First-principles data

crystal & case & functional & remark & binding energy of H relative to interstitial H at 4.9 Å into the amorphous InGa$_3$Zn$_2$O$_8$, positive for bound, E$_F$ at the a-InGa$_3$Zn$_2$O$_8$ VBM [eV] & H dissociation energy to interstitial H 4.9 Å into a-InGa$_3$Zn$_2$O$_8$, E$_F$ at mid-gap of a-InGa$_3$Zn$_2$O$_8$ [eV] & E$_b$ (positive if bound) vs. interstitial H 4.9 Å into amorphous InGa$_3$Zn$_2$O$_8$, E$_F$ at the conduction band minimum of amorphous InGa$_3$Zn$_2$O$_8$ [eV] \\
\hline
substitutional tungsten (W_Ga) with additional hydrogen near the a-HfO$_2$/a-InGa$_3$Zn$_2$O$_8$ heterointerface & 5.8 Å into the amorphous InGa3Zn2O8 from interface 1 & r2SCAN & one site in one model; includes a wider rearrangement of the stack; not checked against measurements & -0.27 & -0.27 & -0.27 \\